First-principles data

Within Boltzmann equation in r²SCAN+U, FeV2O6 [C2/c] (remark: without scattering by spins) is found to have a lattice thermal conductivity anisotropy κ_max/κ_min at room temperature (r2SCAN+U, BTE) of 1.63, a lattice thermal conductivity along the least conductive direction at room temperature (BTE, r2SCAN+U) of 1.95 W m⁻¹ K⁻¹ and a Tr(κph)/3 at room temperature from the phonon Boltzmann equation at the r2SCAN+U level of 2.37 W m⁻¹ K⁻¹.
Within Boltzmann equation in r²SCAN+U, CeMnTeO6 [P-31c, trigonal] (remark: without scattering by spins) is found to have a lattice thermal conductivity anisotropy κ_max/κ_min at room temperature (r2SCAN+U, BTE) of 1.01, a lattice thermal conductivity along the least conductive direction at room temperature (BTE, r2SCAN+U) of 5.24 W m⁻¹ K⁻¹ and a κl,avg at room temperature from r²SCAN+U of 5.28 W m⁻¹ K⁻¹.
Within Boltzmann equation in r²SCAN+U, Li4AlCr3O8 [P2/m] (remark: without scattering by spins) is found to have a lattice thermal conductivity anisotropy κ_max/κ_min at room temperature (r2SCAN+U, BTE) of 2.22, a smallest eigenvalue of the κ_lat tensor (r2SCAN+U, T = 300 K) of 6.60 W m⁻¹ K⁻¹ and a Tr(κph)/3 at room temperature from the phonon Boltzmann equation at the r2SCAN+U level of 11.69 W m⁻¹ K⁻¹.
NiCoV4O12 [C2, monoclinic] was studied in Boltzmann equation in r²SCAN+U (remark: without scattering by spins), where its lattice thermal conductivity anisotropy κ_max/κ_min at room temperature (r2SCAN+U, BTE) equals 1.87, its lattice thermal conductivity along the least conductive direction at room temperature (BTE, r2SCAN+U) equals 2.10 W m⁻¹ K⁻¹ and its κl,avg at room temperature from r²SCAN+U equals 2.80 W m⁻¹ K⁻¹.
BiMnAlO5 [Pbam, orthorhombic] was studied in Boltzmann equation in r²SCAN+U (remark: without scattering by spins), where its lattice thermal conductivity anisotropy κ_max/κ_min at room temperature (r2SCAN+U, BTE) equals 1.06, its lattice thermal conductivity along the least conductive direction at room temperature (BTE, r2SCAN+U) equals 4.68 W m⁻¹ K⁻¹ and its κl,avg at room temperature from r²SCAN+U equals 4.81 W m⁻¹ K⁻¹.
perovskite yttrium orthochromite was studied in Boltzmann equation in r²SCAN+U (remark: without scattering by spins), where its lattice thermal conductivity anisotropy κ_max/κ_min at room temperature (r2SCAN+U, BTE) equals 1.01, its lattice thermal conductivity along the least conductive direction at room temperature (BTE, r2SCAN+U) equals 9.55 W m⁻¹ K⁻¹ and its κl,avg at room temperature from r²SCAN+U equals 9.60 W m⁻¹ K⁻¹.
chromium(III) vanadate [C2/m, monoclinic] was studied in Boltzmann equation in r²SCAN+U (remark: without scattering by spins), where its lattice thermal conductivity anisotropy κ_max/κ_min at room temperature (r2SCAN+U, BTE) equals 2.07, its lattice thermal conductivity along the least conductive direction at room temperature (BTE, r2SCAN+U) equals 9.29 W m⁻¹ K⁻¹ and its κl,avg at room temperature from r²SCAN+U equals 13.39 W m⁻¹ K⁻¹.
pyrochlore Y2Mn2O7 was studied in Boltzmann equation in r²SCAN+U (remark: without scattering by spins), where its lattice thermal conductivity anisotropy κ_max/κ_min at room temperature (r2SCAN+U, BTE) equals 1.00, its smallest eigenvalue of the κ_lat tensor (r2SCAN+U, T = 300 K) equals 5.82 W m⁻¹ K⁻¹ and its Tr(κph)/3 at room temperature from the phonon Boltzmann equation at the r2SCAN+U level equals 5.82 W m⁻¹ K⁻¹.
Ni5O8 [R-3m] was studied in Boltzmann equation in r²SCAN+U (remark: without scattering by spins), where its lattice thermal conductivity anisotropy κ_max/κ_min at room temperature (r2SCAN+U, BTE) equals 3.10, its lattice thermal conductivity along the least conductive direction at room temperature (BTE, r2SCAN+U) equals 12.61 W m⁻¹ K⁻¹ and its κl,avg at room temperature from r²SCAN+U equals 30.25 W m⁻¹ K⁻¹.
LiFeF3 [Cmc2_1, orthorhombic] was studied in Boltzmann equation in r²SCAN+U (remark: without scattering by spins), where its lattice thermal conductivity anisotropy κ_max/κ_min at room temperature (r2SCAN+U, BTE) equals 2.42, its lattice thermal conductivity along the least conductive direction at room temperature (BTE, r2SCAN+U) equals 3.05 W m⁻¹ K⁻¹ and its κl,avg at room temperature from r²SCAN+U equals 4.92 W m⁻¹ K⁻¹.
α-ferrous sulphate [Cmcm, orthorhombic] was studied in Boltzmann equation in r²SCAN+U (remark: without scattering by spins), where its lattice thermal conductivity anisotropy κ_max/κ_min at room temperature (r2SCAN+U, BTE) equals 1.38, its lattice thermal conductivity along the least conductive direction at room temperature (BTE, r2SCAN+U) equals 4.97 W m⁻¹ K⁻¹ and its κl,avg at room temperature from r²SCAN+U equals 5.59 W m⁻¹ K⁻¹.
Within Boltzmann equation in r²SCAN+U, alpha-cobalt(II) metavanadate [C2/m, monoclinic] (remark: without scattering by spins) is found to have a lattice thermal conductivity anisotropy κ_max/κ_min at room temperature (r2SCAN+U, BTE) of 2.55, a lattice thermal conductivity along the least conductive direction at room temperature (BTE, r2SCAN+U) of 2.65 W m⁻¹ K⁻¹ and a κl,avg at room temperature from r²SCAN+U of 4.68 W m⁻¹ K⁻¹.
Within Boltzmann equation in r²SCAN+U, Gd2TiO5 [Pnma] (remark: without scattering by spins) is found to have a lattice thermal conductivity anisotropy κ_max/κ_min at room temperature (r2SCAN+U, BTE) of 1.80, a smallest eigenvalue of the κ_lat tensor (r2SCAN+U, T = 300 K) of 5.27 W m⁻¹ K⁻¹ and a Tr(κph)/3 at room temperature from the phonon Boltzmann equation at the r2SCAN+U level of 6.78 W m⁻¹ K⁻¹.
Mg6MnO8 [Fm-3m] was studied in Boltzmann equation in r²SCAN+U (remark: without scattering by spins), where its lattice thermal conductivity anisotropy κ_max/κ_min at room temperature (r2SCAN+U, BTE) equals 1.00, its lattice thermal conductivity along the least conductive direction at room temperature (BTE, r2SCAN+U) equals 16.91 W m⁻¹ K⁻¹ and its κl,avg at room temperature from r²SCAN+U equals 16.9 W m⁻¹ K⁻¹.
Li2CoF4 [Imma, orthorhombic] was studied in Boltzmann equation in r²SCAN+U (remark: without scattering by spins), where its lattice thermal conductivity anisotropy κ_max/κ_min at room temperature (r2SCAN+U, BTE) equals 1.50, its lattice thermal conductivity along the least conductive direction at room temperature (BTE, r2SCAN+U) equals 4.16 W m⁻¹ K⁻¹ and its κl,avg at room temperature from r²SCAN+U equals 4.90 W m⁻¹ K⁻¹.
ferropseudobrookite (ferrous dititanate) was studied in Boltzmann equation in r²SCAN+U (remark: without scattering by spins), where its lattice thermal conductivity anisotropy κ_max/κ_min at room temperature (r2SCAN+U, BTE) equals 1.12, its lattice thermal conductivity along the least conductive direction at room temperature (BTE, r2SCAN+U) equals 7.42 W m⁻¹ K⁻¹, its Tr(κph)/3 at room temperature from the phonon Boltzmann equation at the r2SCAN+U level equals 7.77 W m⁻¹ K⁻¹ and its average κ_lat (r2SCAN+U, 300 K, grain size 50 nm) equals 4.2 W m⁻¹ K⁻¹.
güggenite (Cu2MgO3) was studied in Boltzmann equation in r²SCAN+U (remark: without scattering by spins), where its lattice thermal conductivity anisotropy κ_max/κ_min at room temperature (r2SCAN+U, BTE) equals 1.68, its lattice thermal conductivity along the least conductive direction at room temperature (BTE, r2SCAN+U) equals 14.23 W m⁻¹ K⁻¹ and its κl,avg at room temperature from r²SCAN+U equals 18.65 W m⁻¹ K⁻¹.
Within Boltzmann equation in r²SCAN+U, InMoO4 [Cmmm, orthorhombic] (remark: without scattering by spins) is found to have a lattice thermal conductivity anisotropy κ_max/κ_min at room temperature (r2SCAN+U, BTE) of 2.81, a lattice thermal conductivity along the least conductive direction at room temperature (BTE, r2SCAN+U) of 9.80 W m⁻¹ K⁻¹, a Tr(κph)/3 at room temperature from the phonon Boltzmann equation at the r2SCAN+U level of 17.20 W m⁻¹ K⁻¹ and an average κ_lat (r2SCAN+U, 300 K, grain size 50 nm) of 10.8 W m⁻¹ K⁻¹.
Ni4Ta2O9 [P-3c1] was studied in Boltzmann equation in r²SCAN+U (remark: without scattering by spins), where its lattice thermal conductivity anisotropy κ_max/κ_min at room temperature (r2SCAN+U, BTE) equals 1.01, its lattice thermal conductivity along the least conductive direction at room temperature (BTE, r2SCAN+U) equals 8.11 W m⁻¹ K⁻¹ and its κl,avg at room temperature from r²SCAN+U equals 8.20 W m⁻¹ K⁻¹.
Within Boltzmann equation in r²SCAN+U, BaCu3O4 [Cmmm] (remark: without scattering by spins) is found to have a lattice thermal conductivity anisotropy κ_max/κ_min at room temperature (r2SCAN+U, BTE) of 2.50, a lattice thermal conductivity along the least conductive direction at room temperature (BTE, r2SCAN+U) of 2.82 W m⁻¹ K⁻¹, a Tr(κph)/3 at room temperature from the phonon Boltzmann equation at the r2SCAN+U level of 5.53 W m⁻¹ K⁻¹ and an average κ_lat (r2SCAN+U, 300 K, grain size 50 nm) of 3.9 W m⁻¹ K⁻¹.
Within Boltzmann equation in r²SCAN+U, SrZnCr(PO4)2 [P-1, triclinic] (remark: without scattering by spins) is found to have a lattice thermal conductivity anisotropy κ_max/κ_min at room temperature (r2SCAN+U, BTE) of 1.59, a smallest eigenvalue of the κ_lat tensor (r2SCAN+U, T = 300 K) of 1.40 W m⁻¹ K⁻¹ and a Tr(κph)/3 at room temperature from the phonon Boltzmann equation at the r2SCAN+U level of 1.86 W m⁻¹ K⁻¹.
copper sesquioxide [R-3c, rhombohedral] was studied in Boltzmann equation in r²SCAN+U (remark: without scattering by spins), where its lattice thermal conductivity anisotropy κ_max/κ_min at room temperature (r2SCAN+U, BTE) equals 1.15, its lattice thermal conductivity along the least conductive direction at room temperature (BTE, r2SCAN+U) equals 30.66 W m⁻¹ K⁻¹ and its κl,avg at room temperature from r²SCAN+U equals 32.2 W m⁻¹ K⁻¹.
Ba2GdCu3O6 [P4/mmm, tetragonal] was studied in Boltzmann equation in r²SCAN+U (remark: without scattering by spins), where its lattice thermal conductivity anisotropy κ_max/κ_min at room temperature (r2SCAN+U, BTE) equals 2.51, its lattice thermal conductivity along the least conductive direction at room temperature (BTE, r2SCAN+U) equals 2.04 W m⁻¹ K⁻¹ and its κl,avg at room temperature from r²SCAN+U equals 4.10 W m⁻¹ K⁻¹.
Within Boltzmann equation in r²SCAN+U, alpha-copper(II) orthovanadate (remark: without scattering by spins) is found to have a lattice thermal conductivity anisotropy κ_max/κ_min at room temperature (r2SCAN+U, BTE) of 3.65, a lattice thermal conductivity along the least conductive direction at room temperature (BTE, r2SCAN+U) of 1.62 W m⁻¹ K⁻¹ and a κl,avg at room temperature from r²SCAN+U of 3.77 W m⁻¹ K⁻¹.
Cr2GeTeO8 [Cmmm, orthorhombic] was studied in Boltzmann equation in r²SCAN+U (remark: without scattering by spins), where its lattice thermal conductivity anisotropy κ_max/κ_min at room temperature (r2SCAN+U, BTE) equals 1.79, its lattice thermal conductivity along the least conductive direction at room temperature (BTE, r2SCAN+U) equals 27.90 W m⁻¹ K⁻¹ and its κl,avg at room temperature from r²SCAN+U equals 38.9 W m⁻¹ K⁻¹.
Within Boltzmann equation in r²SCAN+U, ZnFeF4 [Cmmm, orthorhombic] (remark: without scattering by spins) is found to have a lattice thermal conductivity anisotropy κ_max/κ_min at room temperature (r2SCAN+U, BTE) of 1.42, a lattice thermal conductivity along the least conductive direction at room temperature (BTE, r2SCAN+U) of 6.05 W m⁻¹ K⁻¹, a Tr(κph)/3 at room temperature from the phonon Boltzmann equation at the r2SCAN+U level of 6.97 W m⁻¹ K⁻¹ and an average κ_lat (r2SCAN+U, 300 K, grain size 20 nm) of 4.13 W m⁻¹ K⁻¹.
SrCaNi(PO4)2 [P-1, triclinic] was studied in Boltzmann equation in r²SCAN+U (remark: without scattering by spins), where its lattice thermal conductivity anisotropy κ_max/κ_min at room temperature (r2SCAN+U, BTE) equals 1.35, its lattice thermal conductivity along the least conductive direction at room temperature (BTE, r2SCAN+U) equals 1.66 W m⁻¹ K⁻¹ and its κl,avg at room temperature from r²SCAN+U equals 1.89 W m⁻¹ K⁻¹.
crednerite CuMnO2 was studied in Boltzmann equation in r²SCAN+U (remark: without scattering by spins), where its lattice thermal conductivity anisotropy κ_max/κ_min at room temperature (r2SCAN+U, BTE) equals 3.05, its lattice thermal conductivity along the least conductive direction at room temperature (BTE, r2SCAN+U) equals 10.23 W m⁻¹ K⁻¹ and its κl,avg at room temperature from r²SCAN+U equals 23.4 W m⁻¹ K⁻¹.
Within Boltzmann equation in r²SCAN+U, Fe4O3F5 [Cmcm, orthorhombic] (remark: without scattering by spins) is found to have a lattice thermal conductivity anisotropy κ_max/κ_min at room temperature (r2SCAN+U, BTE) of 1.41, a lattice thermal conductivity along the least conductive direction at room temperature (BTE, r2SCAN+U) of 5.86 W m⁻¹ K⁻¹ and a κl,avg at room temperature from r²SCAN+U of 6.88 W m⁻¹ K⁻¹.
BiMnGaO5 [Pbam] was studied in Boltzmann equation in r²SCAN+U (remark: without scattering by spins), where its lattice thermal conductivity anisotropy κ_max/κ_min at room temperature (r2SCAN+U, BTE) equals 1.18, its lattice thermal conductivity along the least conductive direction at room temperature (BTE, r2SCAN+U) equals 3.86 W m⁻¹ K⁻¹ and its κl,avg at room temperature from r²SCAN+U equals 4.16 W m⁻¹ K⁻¹.
Mg30MnCrO32 [P4/mmm, tetragonal] was studied in Boltzmann equation in r²SCAN+U (remark: without scattering by spins), where its lattice thermal conductivity anisotropy κ_max/κ_min at room temperature (r2SCAN+U, BTE) equals 1.12, its smallest eigenvalue of the κ_lat tensor (r2SCAN+U, T = 300 K) equals 21.7 W m⁻¹ K⁻¹ and its Tr(κph)/3 at room temperature from the phonon Boltzmann equation at the r2SCAN+U level equals 23.41 W m⁻¹ K⁻¹.
Within Boltzmann equation in r²SCAN+U, MgNi4O8 [R-3m, rhombohedral] (remark: without scattering by spins) is found to have a lattice thermal conductivity anisotropy κ_max/κ_min at room temperature (r2SCAN+U, BTE) of 4.59, a lattice thermal conductivity along the least conductive direction at room temperature (BTE, r2SCAN+U) of 9.68 W m⁻¹ K⁻¹ and a κl,avg at room temperature from r²SCAN+U of 32.9 W m⁻¹ K⁻¹.